Formula & Functional & Nearest-neighbour distance to Zr at the saddle point for the most facile hop [Å] & Vertical distance above the clean surface's outermost atom at the saddle of the minimum-barrier hop [Å] & abs(μ_spin) on the adatom (Hirshfeld, easiest-hop saddle) [μB] \\
\hline
one adsorbed Mg atom on an Zr(0001) substrate & DFT (PBEsol) & 2.91 & 2.36 & 0.00 \\